{"formula": "the gas-phase oxidative addition Rh(MeCp) + NH3 → RhH(MeCp)(NH2)", "xc": "ωB97M-V//ωB97X-D3(BJ)", "remark": "this method missed its lab check on activation energies", "activation enthalpy at 298 K relative to the separated reactants on the singlet surface [kJ/mol]": 25.7}
{"formula": "the gas-phase dissociation Zn(dmae)2 → Zn(dmae) + dmae", "case": "dmae: 2-dimethylaminoethoxo", "xc": "r2SCAN-D4//ωB97X-D3(BJ)", "remark": "not checked against measurements", "bond strength (BDE, 0 K) [eV]": 3.85}
{"formula": "In-Zn-O in the amorphous phase (In:Zn at. ratio 1:2)", "case": "In atom (bonded to 5 O and 1 H; to 6 O without the defect; 2.17 Å from the defect) at an O vacancy holding two H (charge 0; as two H on metals; the missing O was bonded to 2 In and 2 Zn; nearest metals Zn at 1.9 Å, In at 2.1 Å, In at 2.2 Å, Zn at 3.0 Å and Zn at 3.3 Å)", "xc": "HSE06 on r2SCAN geometries", "remark": "such values missed their lab check, which had only other elements; a learned potential made the glass", "C_Q (e²qQ/h) of ¹¹⁵In [MHz]": 126}
{"formula": "aqueous conversion of [Ge(C4H4O6)(OH)2(H2O)] (trigonal bipyramidal, singlet, ligand bound by 1 alcohol O and 1 carboxyl O, protonated at alcohol O and carboxyl O) to [Ge(C4H4O6)(OH)2] (tetrahedral, singlet, ligand bound by 1 alcohol O and 1 carboxyl O, protonated at alcohol O and carboxyl O)", "case": "balanced by liquid water; ligand, in any protonation state: L-tartrate", "xc": "ωB97M-V/SMD//B3LYP-D4 with no outer waters", "remark": "not checked against measurements", "standard Gibbs free energy change at 25 °C [kJ/mol]": 13.7}
{"formula": "NH2/NH-terminated amorphous Si3N4 (4.3 NH2/nm², 4.3 NH/nm²)", "case": "reaction [C5H9O2]* + Mo(CO)6 → [C5H9O2]Mo(CO)5* + CO at a full inhibitor layer of pivalic acid (bound by tBuCOOH + NH2* → C5H9O2* + NH3; 3.4 per nm²), less one molecule per cell,, 1.16 nm² periodic slab model", "xc": "optB88-vdW//r2SCAN+rVV10", "remark": "not checked against measurements; its edge-sharing tetrahedra may be unusually reactive; one patch of a glass that a learned potential made; the slab has a lower form", "saddle-point energy relative to the isolated reactants [eV]": 0.59, "barrier height measured from the adsorbed state [eV]": 1.40, "adsorbed-product state energy with respect to the isolated reactants [eV]": 0.21, "ΔE, separated reactants → separated products [eV]": 0.23}
{"formula": "the gas-phase dissociation WO2(OH)⁺ → WO(OH) + O⁺", "xc": "ωB97M-V//ωB97X-D3(BJ)", "remark": "not checked against measurements", "dissociation energy at 0 K [eV]": 11.69}
{"formula": "ferroelectric orthorhombic hafnium dioxide", "case": "silicon-silicon pair (Si_Hf–Si_Hf), charge 0, C1 symmetry, local vibrational mode: the highest of 2 found about its light atoms, mostly of atoms other than the defect's Si and Si", "xc": "PBEsol at r2SCAN's lattice", "remark": "its lab check passed, but had no case like this", "harmonic frequency calculated in the 96-atom host supercell [1/cm]": 820}
{"formula": "interstitial carbon impurity just beneath the (111) face of palladium", "case": "1.7 × 10¹⁴ C atoms/cm², most stable position down to a depth of 2.15 Å", "xc": "RPBE on rescaled rev-vdW-DF2 geometries", "remark": "the same calculation in rev-vdW-DF2 missed its lab check on pure metals", "absorption energy (C referenced to gas-phase CH4 − 2 H2, negative = exothermic) [eV]": 1.50, "E − E(C on surface) [eV]": -0.61}
{"formula": "CH3OH* dissociation to CH3O* + H* on CH2CHCH2/Rh(111) with 3.0 CH2CHCH2 species/nm²", "case": "periodic surface cell of 1.01 square nanometres", "xc": "rev-vdW-DF2", "d(O–H) at the transition state for the bond being cleaved [Å]": 1.51, "ν_imag of the transition state (magnitude, slab frozen) [1/cm]": 548, "net Bader charge of the adsorbate at the transition state [e]": -0.32, "ZPE(TS) − ZPE(reactant state) [eV]": -0.19}
{"formula": "H-terminated GaN(0001) apart from the reaction site", "case": "reaction GaH(g) + NH2* → NH(GaH2)* (insertion in a surface bond) at a surface Ga atom, θ(H) = 3/4, H adsorbed on a neighbouring Ga atom, in-plane cell area 1.05 nm²", "xc": "HSE06-D3(BJ)//r2SCAN+rVV10", "remark": "not checked against measurements; the surface rearranged as it relaxed", "ΔE_ads before reaction (negative if bound) [eV]": -3.11, "reaction energy from separated reactants to product [eV]": -2.17}
{"formula": "amorphous In-Ga-Zn oxide (In:Ga:Zn = 2:1:3)", "case": "Zn atom (bonded to 5 O; 2.73 Å from the defect) at interstitial H (charge -1; as H on metal; nearest metals In at 1.7 Å, Ga at 2.6 Å, Zn at 2.7 Å, Ga at 2.8 Å and Zn at 3.1 Å)", "xc": "r²SCAN", "remark": "not checked against measurements; a learned potential made the glass; usually not the lowest form at this charge; includes a lasting rearrangement of the glass; without the cell's charged background, about 0.2 eV higher per unit of positive charge; with the core hole its sign may differ", "initial-state contribution to the Zn 1s binding energy shift from the average over Zn atoms in the defect-free film [eV]": -0.57, "initial-state ΔBE(Zn 1s) vs. the same atom without the defect [eV]": 0.26}
{"formula": "bare TiN(100) surface", "case": "reaction Ru(tmm)(CO)3 → Ru(tmm)(CO)2* + CO* (Ru(tmm)(CO)3 = tricarbonyl(trimethylenemethane)ruthenium) at a full inhibitor layer of butylphosphonic acid (bound by BuPO3H2 → PC4H10O3* + ½ H2; 5.6 per nm²), less one molecule per cell,, surface cell area 1.78 nm², p = 10 Pa", "xc": "transition-state theory on optB88-vdW//r2SCAN+rVV10", "remark": "not checked against measurements; from a constrained structure, not a true saddle; the final products' energy is unknown; with estimated vibrations", "log10 of the net rate per site in s⁻¹ at 150 °C, ignoring competing reactions": -42.1, "log10 of the net rate per site in s⁻¹ at 250 °C, ignoring competing reactions": -34.5, "log10 of the net rate per site in s⁻¹ at 350 °C, ignoring competing reactions": -29.3}
{"formula": "InGaZnO4 (amorphous, quench rate = 3 K/ps)", "case": "O atom (bonded to 2 In, 1 Ga and 1 Zn; 3.55 Å from the defect) at interstitial H (charge -1; as a hydroxyl; nearest metals Ga at 2.4 Å, Zn at 2.6 Å, Ga at 2.6 Å, In at 2.7 Å and In at 2.9 Å)", "xc": "r²SCAN", "remark": "such values missed their lab check; a learned potential made the glass; metals trap two of the electrons, and in HSE06 such forms are almost never as stable as charge +1; includes a lasting rearrangement of the glass", "C_Q(¹⁷O) [MHz]": -1.58, "quadrupole asymmetry parameter η": 0.83}
{"formula": "a-In–Ga–Zn–O with cation ratio In:Ga:Zn = 2:1:1", "case": "O atom (neighbours Zn at 1.97 Å (which has 5 O), In at 2.10 Å (5 O), In at 2.21 Å (5 O), In at 2.48 Å (5 O)), melt-quench model no. 4, without defects, 1 eV smearing, energy calibration from the experimental ZnO peak position", "xc": "r2SCAN with a full core hole", "remark": "such values missed their lab check; a learned potential made the glass", "oxygen K-edge XAS onset (0.25 Mb cross-section threshold) [eV]": 531.16, "O K-edge XAS centroid (528–548 eV) [eV]": 538.56, "E_peak (O K-edge XAS, peak 1 of 4) [eV]": 532.5, "O K-edge NEXAFS peak energy (2nd peak out of 4) [eV]": 535.8, "energy of the 3rd of 4 absorption maxima at the oxygen K edge [eV]": 540.3, "photon energy of the 4th of 4 absorption maxima at the oxygen K edge [eV]": 543.2}
{"formula": "α-quartz silicon(IV) oxide", "sg": "P3_221", "case": "copper-carbon pair (Cu_i–C_Si), charge +2, C1 symmetry, local vibrational mode: the highest of 2", "xc": "r²SCAN", "fractional contribution of the defect's carbon atom to the kinetic energy of the mode": 0.67, "normalized kinetic energy distribution (KED) weight in the mode for a neighboring O atom 1.27 Å away from the defect's C": 0.23, "normalized kinetic energy distribution (KED) weight in the mode for a neighboring O atom 1.28 Å away from the defect's C": 0.06, "inclination to the c axis of the motion of the carbon atom in the defect [deg]": 37}
{"formula": "Hf5Sn4", "sg": "P6_3/mcm", "case": "r²SCAN geometry", "xc": "LAK", "(ρ₀λ)_a, constant mean free path [×10⁻¹⁶ Ω m²]": 30.9, "ρλ along the c axis at constant λ [×10⁻¹⁶ Ω m²]": 14.7, "ratio λ/⟨σ⟩ of mean free path to direction-averaged conductivity (constant λ) [×10⁻¹⁶ Ω m²]": 22.6}
{"formula": "Ga vacancy near the interface of Al2O3 on GaN(0001)", "case": "3.4 Å into the GaN from interface 1, the Ga face, (0001), of GaN against Al2O3, at a site bonded to 4 N, Fermi level at the VBM of GaN, against α-Ga", "xc": "HISS", "remark": "one site in one model; the defect moves or rebonds away from this site; includes a wider rearrangement of the stack; a hybrid's energy for a metal is a doubtful reference; not checked against measurements", "defect formation energy in charge state +1 [eV]": 6.56}
{"formula": "SiC", "sg": "F-43m", "case": "P on C's site at the antiphase boundary on (110), after sliding sideways from the ideal structure, charge +1", "xc": "r²SCAN", "remark": "not checked against measurements; the reference site may not be converged", "segregation energy at the site closest to the fault plane (negative = bound) [eV]": -1.443}
{"formula": "aqueous equilibrium [CrO2F3]⁻ + HF ⇌ [CrOF4(OH)]⁻", "xc": "PBE0-D3(BJ)/SMD//B3LYP-D4 with 12 explicit outer waters", "remark": "not checked against measurements, and ωB97M-V/SMD's mean absolute error on binding constants is 1.8 log units; a relaxation didn't converge; a species often fell apart among outer waters", "common logarithm of the reaction equilibrium constant at 25 °C": -24.5}
{"formula": "polar orthorhombic (Pca21) ZrO2 with Ti on 6.25% of the cation sites", "case": "(111)-oriented film, ε = -1% (biaxial), one Zr30Ti2O64 special quasirandom structure, monodomain, x1 along the long cell axis, x3 along P referenced to fluorite", "xc": "GGA-PBEsol", "remark": "not checked against measurements", "C44 [GPa]": 81, "C55 [GPa]": 85, "C66 [GPa]": 123}
{"formula": "Si(100)-(2×1):F with one F per dimer atom", "case": "etch step (*Si)SiF3 + Cl2(g) → *SiCl + SiClF3(g) (Cl2 breaking the last Si-Si back bond; once the site has reacted with 2 F2), lateral cell size: 1.18 nm²", "xc": "HSE06-D3(BJ)//r2SCAN+rVV10", "remark": "its k-points omit Γ, so the gap may be too wide", "calculated thin-slab bandgap (before the etch step, surface states included) [eV]": 2.08, "E_HOMO − E_vac of the slab before reaction [eV]": -7.26, "LUMO level of the slab before the etch step (E_vac = 0) [eV]": -5.17}
{"formula": "two MnP-type NiSi(010) electrodes joined by 7 B atoms per nm²", "case": "stacking from bottom to top, close-packed rows parallel", "xc": "GGA-PBEsol", "remark": "the same calculation in r2SCAN missed its lab check; an idealized interface", "smallest work of separation among the possible fracture planes [J/m2]": 3.77}
{"formula": "gas-phase ion-pair formation e⁻ + Hacac → CH3C(O)CHC(CH2)OH⁺ (rearranged) + H⁻ + e⁻", "case": "parent molecule: acetylacetone (enol)", "xc": "r2SCAN-D4//ωB97X-D3(BJ)", "remark": "not checked against measurements", "thermochemical onset at 0 K [eV]": 11.55}
{"formula": "gaseous RuH(CO)3", "case": "name: tricarbonylhydridoruthenium", "xc": "ωB97X-D3(BJ)", "internuclear separation R(Ru–H) [Å]": 1.658, "r(Ru-C) (center to ligand) [Å]": 1.952, "smallest angle subtended at ruthenium by two bonded carbon atoms [deg]": 98, "maximum bond angle θ(C-Ru-C) [deg]": 164, "minimum bond angle θ(C–Ru–H) [deg]": 82, "θ_max(C–Ru–H) [deg]": 180}